trigonal TiHf3C2Se2 (P3m1)
functional: r²SCAN
wavelength (dip in reflectance): 400 nm
reflectance (dip in reflectance): 30 %

tetragonal NiLaB4 (I4/mmm)
functional: r²SCAN
wavelength (dip in reflectance): 510 nm
reflectance (dip in reflectance): 38 %

hexagonal NbSnSe2 (P63/mmc)
functional: r²SCAN
wavelength (dip in reflectance): 530 nm
reflectance (dip in reflectance): 39 %

hexagonal SnAu2Y (P63/mmc)
functional: r²SCAN
wavelength (dip in reflectance): 700 nm
reflectance (dip in reflectance): 44 %

HfNb2C3 (P-3m1)
functional: r²SCAN
wavelength (dip in reflectance): 520 nm
reflectance (dip in reflectance): 31 %

tetragonal BiMgLa2 (P4/mmm)
functional: r²SCAN+rVV10
wavelength (dip in reflectance): 700 nm
reflectance (dip in reflectance): 50 %

monoclinic Sn2Pd8Zr (C2/m)
functional: r²SCAN
wavelength (dip in reflectance): 740 nm
reflectance (dip in reflectance): 52 %

tetragonal ScCeSb (I4/mmm)
functional: r²SCAN+rVV10
wavelength (dip in reflectance): 580 nm
reflectance (dip in reflectance): 31 %

tetragonal Al4GaPd3Sr2 (P-4m2)
functional: r²SCAN
wavelength (dip in reflectance): 700 nm
reflectance (dip in reflectance): 68 %

trigonal Ga6MgCa2 (P-3m1)
functional: r²SCAN
wavelength (dip in reflectance): 600 nm
reflectance (dip in reflectance): 62 %

Ti6NbRh5 (Immm)
functional: r²SCAN
wavelength (dip in reflectance): 420 nm
reflectance (dip in reflectance): 48 %

hexagonal Cu2Nb (P6/mmm)
functional: r²SCAN
wavelength (dip in reflectance): 400 nm
reflectance (dip in reflectance): 51 %

Ca3Ag2Al7 (R-3m)
functional: r²SCAN
wavelength (dip in reflectance): 410 nm
reflectance (dip in reflectance): 56 %

orthorhombic IrScLa (Pnma)
functional: r²SCAN
wavelength (dip in reflectance): 420 nm
reflectance (dip in reflectance): 41 %

tetragonal GaZn2CaSi (I-4m2)
functional: r²SCAN
wavelength (dip in reflectance): 480 nm
reflectance (dip in reflectance): 55 %

SrAu2Ge (Cmcm)
functional: r²SCAN
wavelength (dip in reflectance): 650 nm
reflectance (dip in reflectance): 45 %

orthorhombic AlAuPd (Cmcm)
functional: r²SCAN
wavelength (dip in reflectance): 460 nm
reflectance (dip in reflectance): 37 %

tetragonal Rh5WSc2B2 (P4/mbm)
functional: r²SCAN
wavelength (dip in reflectance): 570 nm
reflectance (dip in reflectance): 44 %

tetragonal SnPd5Sc (P4/mmm)
functional: r²SCAN
wavelength (dip in reflectance): 460 nm
reflectance (dip in reflectance): 56 %

orthorhombic CuTiP (Pnma)
functional: r²SCAN
wavelength (dip in reflectance): 480 nm
reflectance (dip in reflectance): 43 %

tetragonal Zr2Ba2O5 (P4/mmm)
functional: r²SCAN
wavelength (dip in reflectance): 520 nm
reflectance (dip in reflectance): 10 %

tetragonal IrRh2HfB (P4/mmm)
functional: r²SCAN
wavelength (dip in reflectance): 570 nm
reflectance (dip in reflectance): 41 %

tetragonal Ni5HfSc4 (P4/mmm)
functional: r²SCAN
wavelength (dip in reflectance): 570 nm
reflectance (dip in reflectance): 33 %

orthorhombic Cu4Sm3Ge4 (Immm)
functional: r²SCAN
wavelength (dip in reflectance): 580 nm
reflectance (dip in reflectance): 44 %

orthorhombic HfSc4N5 (Immm)
functional: r²SCAN
wavelength (dip in reflectance): 690 nm
reflectance (dip in reflectance): 1 %

cubic Ru4Cu3PrO12 (Im-3)
functional: r²SCAN+U
wavelength (dip in reflectance): 660 nm
reflectance (dip in reflectance): 17 %

orthorhombic Ag7O11N (Fmm2)
functional: r²SCAN
wavelength (dip in reflectance): 700 nm
reflectance (dip in reflectance): 26 %

NbNi2Zn (Fm-3m)
functional: r²SCAN
wavelength (dip in reflectance): 460 nm
reflectance (dip in reflectance): 51 %

BaMgRuIn2 (P4/mmm)
functional: r²SCAN
wavelength (dip in reflectance): 420 nm
reflectance (dip in reflectance): 40 %

rhombohedral ZnPd8Y3 (R3m)
functional: r²SCAN
wavelength (dip in reflectance): 680 nm
reflectance (dip in reflectance): 51 %

tetragonal PtPd3Ba2As4 (P-4m2)
functional: r²SCAN
wavelength (dip in reflectance): 480 nm
reflectance (dip in reflectance): 25 %

hexagonal Ta3SnS6 (P63/mcm)
functional: r²SCAN
wavelength (dip in reflectance): 520 nm
reflectance (dip in reflectance): 32 %